Simulation summary

Compound & Case & Theory & Remark & (+1/0) charge transition level above the a-SiO2 VBM [eV] & Trap level (+1/0) below E_C of a-SiO2 [eV] \\
\hline
O vacancy close to the interface between SiO2 and 4H-SiC(11-20) & 4.0 Å into the amorphous SiO2 from interface 2, at a site bonded to 2 Si & HSE06 hybrid DFT & one site in one model; a metastable level; not converged with the cell's size; this method missed its lab check & 2.55 & 4.92 \\